{"compound": "Tb2Ru3Si5", "space_group": "Ibam", "method": "r²SCAN", "imaginary part of the interband dielectric function at 3 eV": 13, "imaginary part of the interband dielectric function at 5 eV": 13}
{"compound": "PbSb2Te4", "space_group": "R-3m", "method": "r2SCAN+rVV10", "mh* (ab plane) [mₑ]": 0.14, "m*h,∥c [mₑ]": 0.51}
{"compound": "Rb2Pt(SeO3)2", "space_group": "C2/m", "method": "r2SCAN+rVV10 shifted to the HSE06 gap", "direct optical absorption onset E_onset at 1 μm⁻¹ [eV]": 3.76, "calculated onset–gap separation (E_onset − E_gap) [eV]": 0.11, "direct optical absorption onset E_onset at 10 μm⁻¹ [eV]": 5.12, "α at 589 nm (direct transitions only) [per μm]": 0.00, "theoretical maximum power conversion efficiency of a 0.5 μm thick solar cell from direct absorption [%]": 0.4}
{"compound": "Fr2In4O7", "space_group": "P-31m", "method": "r²SCAN", "NN In–O separation [Å]": 2.08, "NN Fr–O separation [Å]": 3.20}
{"compound": "Y3Mg2AgAu3", "space_group": "Amm2", "method": "r²SCAN", "elastic shear modulus [GPa]": 25.5, "tensile modulus [GPa]": 69.4, "Poisson's ratio": 0.36, "ρ [g/cc]": 8.43, "K [GPa]": 82.8, "elastic anisotropy index Aᵁ": 0.75}
{"compound": "Hf4Ir7Si6", "space_group": "Im-3m", "method": "r²SCAN", "electronic DOS at the Fermi energy [per eV per atom]": 0.20}
{"compound": "CaAg9Sn2", "space_group": "R-3m", "method": "r²SCAN", "silver 4d occupation number per atom": 9.9, "band center ε_4d − EF of occupied Ag states [eV]": -4.87, "tin 5s occupation number per atom": 1.8, "band center ε_5s − EF of occupied Sn states [eV]": -6.70, "tin 5p occupation number per atom": 2.9, "band center ε_5p − EF of occupied Sn states [eV]": -2.79}
{"compound": "InGaMoO6", "space_group": "P42nm", "method": "r2SCAN shifted to the HSE06 gap", "long-wavelength refractive index": 2.35, "electronic part of the relative permittivity (εel)": 5.54, "n at 589 nm": 2.49, "optical birefringence (λ → ∞)": 0.052, "birefringence value (Δn) at λ = 589 nm": 0.033, "direct optical absorption onset E_onset at 1 μm⁻¹ [eV]": 3.13}
{"compound": "Y5AgS8", "space_group": "I-4", "method": "r2SCAN with spin–orbit coupling", "valence-band spin splitting [meV]": 0.00, "CB spin splitting [meV]": 0.00}
{"compound": "TlMnICl2", "space_group": "P21/m", "method": "r2SCAN+U+rVV10", "mean atomic volume [Å3/atom]": 32}
{"compound": "CaMgIn6", "space_group": "P-6m2", "method": "r²SCAN", "smallest indium–indium separation d_min [Å]": 3.17, "NN Ca–In separation [Å]": 3.28, "NN Mg–In separation [Å]": 3.28}
{"compound": "Ca2Zn4Ga3Al", "space_group": "P-4m2", "method": "r²SCAN", "stiffness coefficient c11 [GPa]": 116, "stiffness coefficient c12 [GPa]": 20.9, "stiffness coefficient c13 [GPa]": 55.2, "stiffness coefficient c33 [GPa]": 106, "stiffness coefficient c44 [GPa]": 42.1, "stiffness coefficient c66 [GPa]": 37.3}
{"compound": "CsHIF7", "space_group": "P-1", "method": "r²SCAN", "B/G ratio": 2.44, "longitudinal elastic wave velocity (vl) [km s⁻¹]": 2.32, "transverse sound velocity [km s⁻¹]": 1.19, "mean sound velocity vm [km s⁻¹]": 1.34, "θ_Debye [K]": 156, "minimal lattice thermal conductivity (k_min) [W/(m·K)]": 0.40}
{"compound": "CrPTeS3", "space_group": "C2/m", "method": "r2SCAN+rVV10", "E_f [eV atom⁻¹]": -0.5}
{"compound": "CsSb2S4", "space_group": "P-1", "method": "r2SCAN+rVV10 shifted to the HSE06 gap", "long-wavelength refractive index": 2.69, "electronic part of the relative permittivity (εel)": 7.26, "n at 589 nm": 3.03, "optical birefringence (λ → ∞)": 0.368, "birefringence value (Δn) at λ = 589 nm": 0.532, "direct optical absorption onset E_onset at 1 μm⁻¹ [eV]": 2.43}
{"compound": "Ca5YMg6", "space_group": "Immm", "method": "r²SCAN", "E_f [eV atom⁻¹]": -0.1}
{"compound": "CaAg3Ga2", "space_group": "P6/mmm", "method": "r²SCAN", "CIE 1976 lightness": 85, "color coordinate a*": -1, "colour coordinate b*": -2, "chroma in the CIE L*a*b* colour space": 3}
{"compound": "ZnMnSn2O6", "space_group": "R3", "method": "r2SCAN+U", "slope of Eg versus pressure [meV/GPa]": 6.1, "calculated volumetric deformation potential of the energy gap [eV]": -0.95, "calculated hydrostatic deformation potential of the lowest direct gap (dE/d ln V) [eV]": -0.96, "log-log slope of magnetic moment versus volume": 0.03, "K [GPa]": 157}
{"compound": "Fr2CeAg2Te4", "space_group": "C2/m", "method": "r2SCAN with spin–orbit coupling", "valence-band spin splitting [meV]": 0.00, "valence-band spin-splitting coefficient α [eV Å]": 0.00, "CB spin splitting [meV]": 0.00, "linear spin-splitting coefficient of the conduction band [eV Å]": 0.00}
{"compound": "Cu7Ag", "space_group": "P-1", "method": "r²SCAN", "smallest copper–copper separation d_min [Å]": 2.50, "NN Cu–Ag separation [Å]": 2.60}
{"compound": "MgNiAl4O8", "space_group": "R3m", "method": "r2SCAN+U shifted to the HSE06 gap", "long-wavelength refractive index": 1.74, "electronic part of the relative permittivity (εel)": 3.02, "n at 589 nm": 1.76, "optical birefringence (λ → ∞)": 0.024, "birefringence value (Δn) at λ = 589 nm": 0.028, "Vd": 61}
{"compound": "AgInGa4", "space_group": "C2/m", "method": "r²SCAN", "silver 4d occupation number per atom": 9.7, "band center ε_4d − EF of occupied Ag states [eV]": -5.47, "indium 5s occupation number per atom": 1.3, "band center ε_5s − EF of occupied In states [eV]": -4.54, "indium 5p occupation number per atom": 1.6, "band center ε_5p − EF of occupied In states [eV]": -3.95}
{"compound": "Ba2PrPaS6", "space_group": "P21/c", "method": "r2SCAN+rVV10", "NN Pa–S separation [Å]": 2.62, "NN Pr–S separation [Å]": 2.81, "NN Ba–S separation [Å]": 3.14}
{"compound": "YPt9Sn2", "space_group": "P4/mmm", "method": "r²SCAN", "stiffness coefficient c11 [GPa]": 272, "stiffness coefficient c12 [GPa]": 174, "stiffness coefficient c13 [GPa]": 176, "stiffness coefficient c33 [GPa]": 275, "stiffness coefficient c44 [GPa]": 83.1, "stiffness coefficient c66 [GPa]": 81.9}